DFT results

SrPH in No. 160 / the study of doping limits (r2SCAN, against HSE06's band edges) / n-type doping limit below the conduction-band bottom: 0.33 eV / p-type doping limit above the valence-band top: -0.03 eV
CdInAsS in No. 160 / HSE / theoretical band gap: 0.86 eV
P4S6 in P21/c / r2SCAN+rVV10 / density: 2.24 g/cm³ / energy above competing phases: 10 meV/atom / cohesive energy: 3.47 eV/atom
niobium gallium boride Nb4GaB in No. 124, (102) surface / r²SCAN / surface energy: 2.56 J/m2
Ca23ZnHf4O32 in Amm2, (011) surface / r²SCAN / surface energy: 0.81 J/m2
bismuth scandium selenide BiSc6Se4 in No. 63 / r2SCAN+rVV10 / formation energy: -1.50 eV/atom
Zn4MnTe4S in I-4 / r2SCAN+rVV10 / bulk modulus: 54 GPa
weberite-type La3NbO7 in No. 62 / HSE / theoretical least direct gap: 4.48 eV
Ti-Rh-Cu compound TiRhCu2 in No. 99, (111) surface / r2SCAN+rVV10 / surface energy: 2.24 J/m2
tin molybdenum oxide Sn11MoO24 in No. 47 / r²SCAN / magnetic moment: 0.00 μB/atom
Mn-Fe compound Mn3Fe in No. 47, (013) surface / r²SCAN / surface energy: 1.92 J/m2
neodymium zinc vanadium oxide NdZn3V4O12 in No. 204, (110) surface / r²SCAN / surface energy: 1.32 J/m2
RbAsF6 in No. 148, (11-20) surface / HSE06, as a correction to r2SCAN+rVV10 / ionisation energy by HSE06: 11.29 eV / electron affinity by HSE06 at the most stable face: 2.96 eV
titanium niobium germanide Ti5Nb5Ge6 in No. 38, (100) surface / r²SCAN (remark: on the first side of (100), next to Nb) / barrier to splitting adsorbed NH3 in r2SCAN: 0.55 eV / transition-state energy for splitting NH3 in r2SCAN: -0.559 eV
Na3TlAg2O6 in C2/m / HSE / theoretical band gap: 1.84 eV
Mo2Be3B2 in C2/m / r²SCAN / theoretical band gap: 0.00 eV
iron cobalt germanide Fe2Co2Ge in No. 166, (01-18) surface / r²SCAN / work function: 4.40 eV
BaAuZn2Ge in I4mm / r²SCAN / density: 8.11 g/cm³ / energy above competing phases: 5 meV/atom / cohesive energy: 2.96 eV/atom / states at Fermi level: 0.33 per eV per atom
barium yttrium zinc oxide Ba5Y8Zn4O21 in No. 87 / HSE / theoretical band gap: 4.91 eV
magnesium mercury zinc selenide Mg2HgZn2Se5 in No. 119 / r2SCAN+rVV10 / formation energy: -0.94 eV/atom
strontium magnesium mercury selenide SrMg8Hg3Se12 in No. 1 / HSEsol / theoretical band gap with spin-orbit coupling: 2.21 eV / density: 4.62 g/cm³ / energy above competing phases: 66 meV/atom
thallium tin sulfide TlSnS3 in No. 2 / r2SCAN+rVV10 / bulk modulus: 26 GPa
ErTl2 in Cmmm / r²SCAN / volume: 26.0 Å³/atom
Ca3In2O6 in Pmc21, Ta on In's site / the study of a defect (r2SCAN, against HSE06's band edges, with one trapped carrier's self-interaction removed) / defect's formation energy in mid-gap, under the growth that favours it: -1.00 eV
MgCoGe2 in Cmcm, (010) surface, no spin / r²SCAN / surface energy: 1.03 J/m2
strontium zirconium oxide Sr6ZrO8 in No. 225 / r2SCAN, an upper bound / depth of the polar well: 0.0 meV per atom / barrier to reversing the polarisation: 0.0 meV per atom
Y-Pd-Ga compound Y2PdGa in No. 11 / r²SCAN / volume: 23.1 Å³/atom
lanthanum platinum silicide La2Pt3Si in No. 25 / r2SCAN+rVV10 / shear modulus: 27 GPa / Young's modulus: 75 GPa
Y-Zn compound Y3Zn11 in No. 71 / r²SCAN / volume: 17.4 Å³/atom
Th2C2Te in No. 15 / HSE / theoretical band gap: 0.00 eV
Zr3CBi in No. 63, (130) surface / r2SCAN+rVV10 / work function: 3.85 eV
chromium hafnium oxide CrHf7O16 in No. 1 / MS2 / formation energy: -3.34 eV/atom